Compound  Space group  Method  Result
SrNi2Te3O8Cl2  P21/c  r2SCAN+U+rVV10  hole DOS effective mass 5.8 m₀; Nv at room temperature 3.5e+20 cm^-3; E(VB) − E(VB−1) in the spin channel of the valence-band maximum 0.00 eV
Ag(BF4)F  C2/c  DFT-r2SCAN  average partial charge on silver by Bader partitioning 1.36 e; average partial charge on boron by Bader partitioning 2.52 e; average partial charge on fluorine by Bader partitioning -0.78 e
Sr2Cu2ZrS5  C2/m  DFT-r2SCAN  hole effective mass along the b axis 0.44 m₀; hole mass 6° off the c-axis 1.3 m₀; hole effective mass at 6° from the a* axis 1.9 m₀
In2S3  I41md  r2SCAN+rVV10 shifted to the HSE06 gap  photon energy at which the direct absorption coefficient reaches 1 μm⁻¹ 2.91 eV; theoretical offset of the absorption onset above the band gap 0.03 eV; photon energy at which the direct absorption coefficient reaches 10 μm⁻¹ 4.00 eV; direct-transition absorption coefficient α(589 nm) 0.00 per μm; photovoltaic efficiency limit of a 0.5 μm film from direct optical transitions 5.4 %
C7H6Cl2OS  P212121  r2SCAN+rVV10 shifted to the HSE06 gap  real part of the refractive index for E ∥ a at 589 nm 1.77; refractive index along the b axis at 589 nm 1.82; refractive index nc at 589 nm 1.91
HfIr4Sn6  I-42m  DFT-r2SCAN  plasma frequency 2.85 eV; RMS Fermi velocity 4.48 ×10⁵ m/s; ρ0 × λ 28.2 ×10⁻¹⁶ Ω m²; minimum plasma frequency 2.42 eV; max. plasma freq. 3.55 eV; ρλ product along the best axis 19.5 ×10⁻¹⁶ Ω m²
Ni3GaAl2  P4/mmm  DFT-r2SCAN  electric field gradient Vzz at Ga -1.22 ×10²¹ V/m²; Ga quadrupolar asymmetry parameter ηQ 0.00; unsigned quadrupole coupling constant (QCC) of Ga 5.05 MHz; highest-frequency Ga NQR line 2.53 MHz; electric field gradient Vzz at Al 0.20 ×10²¹ V/m²; Al quadrupolar asymmetry parameter ηQ 0.00
Ba7In3N2  Cmmm  DFT-r2SCAN  occupation n_5p per Ba atom 6.0; Ba 5p-band center vs. EF (occupied states) -13.78 eV; occupation n_5s per In atom 1.6; In 5s-band center vs. EF (occupied states) -4.83 eV; occupation n_5p per In atom 2.8; In 5p-band center vs. EF (occupied states) -0.79 eV
Ni5CoSe12  C2/m  r2SCAN+rVV10  occupation n_3d per Ni atom 8.6; Ni 3d-band center vs. EF (occupied states) -2.94 eV; occupation n_3d per Co atom 7.7; Co 3d-band center vs. EF (occupied states) -1.81 eV; occupation n_4p per Se atom 4.3; Se 4p-band center vs. EF (occupied states) -3.66 eV
AgCuSbO4  Imma  r2SCAN+U  ⟨μ_spin(Cu)⟩ including induced moments 1 Bohr magnetons
SrCaPd4  F-43m  DFT-r2SCAN  C11 132 GPa; C12 79.5 GPa; C44 44.2 GPa
SrMg3Rh2  P6/mmm  DFT-r2SCAN  average volume per atom 20.8 Å³/atom
MgIrIn2  Cmcm  DFT-r2SCAN  σ_abs/V for a small spherical nanoparticle in water at λ = 400–700 nm 18 μm²/μm³; σ_abs/V for a small spherical nanoparticle in water at λ = 700–1350 nm 5.0 μm²/μm³
Pr5Bi3  P63/mcm  r2SCAN+rVV10  ε″ (interband, 0.5 eV) 25; ε″ (interband, 0.75 eV) 12; ε″ (interband, 1 eV) 11; ε″ (interband, 1.25 eV) 15; ε″ (interband, 1.5 eV) 17; ε″ (interband, 2 eV) 11
SrRhPdGa2  I-4m2  DFT-r2SCAN  ε″ (interband, 3 eV) 7.6; ε″ (interband, 5 eV) 4.5
RbMg(CO3)F  P-62m  DFT-r2SCAN  linear pressure coefficient of Eg 67.1 meV/GPa; theoretical bandgap volume deformation potential αV -4.65 eV; theoretical volume deformation potential of the minimum direct band gap -4.75 eV; bulk modulus 69.3 GPa
Cs4HgSb2  R-3m  r2SCAN+rVV10  average volume per atom 53.4 Å³/atom
ScZr2Sb2  P4/mbm  DFT-r2SCAN  DOS at the Fermi level 0.51 per eV per atom
C14H10N4O6  P21/c  r2SCAN+rVV10  E_f -0.16 eV per atom
ThOTe  P4/nmm  DFT-r2SCAN  bulk modulus B 35 GPa
Sr2Pd4InSb3  P-4m2  DFT-r2SCAN  unsigned quadrupole coupling constant (QCC) of In 143 MHz; highest-frequency In NQR line 23.8 MHz
PdCrGeO6  P42nm  DFT-HSE06  theoretical minimum direct band gap 2.26 eV
BaSe2S  P-421m  r2SCAN+rVV10  minimum selenium–sulfur bond distance d_min 2.24 angstrom; minimum barium–selenium bond distance d_min 3.32 angstrom
Ag2BiGaS4  Pmn21  DFT-r2SCAN  average partial charge on silver by Bader partitioning 0.43 e; average partial charge on bismuth by Bader partitioning 1.33 e; average partial charge on gallium by Bader partitioning 1.32 e; average partial charge on sulfur by Bader partitioning -0.88 e
Ag3CrF7  Cmmm  r2SCAN+U  ρλ product along the least favorable axis 81.9 ×10⁻¹⁶ Ω m²; spin polarization of the current 100 %
AgPd3S4  P42/m  DFT-r2SCAN  average QTAIM atomic volume of Ag 19.2 Å³; average QTAIM atomic volume of Pd 17.3 Å³; average QTAIM atomic volume of S 18.8 Å³
MgCrTeO6  P-31c  DFT-r2SCAN  E_f -1.76 eV per atom
Ba2CuO2I  P21/m  r2SCAN+rVV10  C46 -0.8 GPa
BaSrCu4  Immm  DFT-r2SCAN  plasma frequency 4.08 eV; RMS Fermi velocity 6.39 ×10⁵ m/s; ρ0 × λ 19.6 ×10⁻¹⁶ Ω m²; minimum plasma frequency 3.54 eV; max. plasma freq. 4.42 eV; ρλ product along the best axis 16.8 ×10⁻¹⁶ Ω m²
MgAg2Ga3  Pmc21  DFT-r2SCAN  σ_abs/V for a small spherical nanoparticle in water at λ = 400–700 nm 7.8 μm²/μm³; σ_abs/V for a small spherical nanoparticle in water at λ = 700–1350 nm 2.1 μm²/μm³
NbW2Cr  F-43m  DFT-r2SCAN  minimum niobium–tungsten bond distance d_min 2.71 angstrom; minimum tungsten–chromium bond distance d_min 2.71 angstrom; shortest W–W distance 2.71 angstrom
C2H4N4  Cc  r2SCAN+rVV10  minimum hydrogen–nitrogen bond distance d_min 1.05 angstrom; minimum carbon–hydrogen bond distance d_min 1.09 angstrom; shortest N–N distance 1.29 angstrom; minimum carbon–nitrogen bond distance d_min 1.33 angstrom